[r²SCAN] Ti3Si2 (P4/mbm): ε_2 at 3 eV excluding the intraband (Drude) term = 15, ε_2 at 5 eV excluding the intraband (Drude) term = 9.1
[r²SCAN] AlRe3Sc2 (No. 194): ε_2 at 3 eV excluding the intraband (Drude) term = 20, ε_2 at 5 eV excluding the intraband (Drude) term = 9.2
[r²SCAN] AlAu2Sr2 (No. 15): ε_2 at 0.5 eV excluding the intraband (Drude) term = 93, ε_2 at 0.75 eV excluding the intraband (Drude) term = 49, ε_2 at 1 eV excluding the intraband (Drude) term = 34, ε_2 at 1.25 eV excluding the intraband (Drude) term = 24, ε_2 at 1.5 eV excluding the intraband (Drude) term = 19, ε_2 at 2 eV excluding the intraband (Drude) term = 11
[r²SCAN] Mg2RhPt3Si4 (P-4m2): ε_2 at 3 eV excluding the intraband (Drude) term = 9.3, ε_2 at 5 eV excluding the intraband (Drude) term = 6.8